Calculated properties

Ca4CSeI2 (space group No. 12); PBE; mean distance from the Se site to its 6 nearest neighbours: 2.963 Å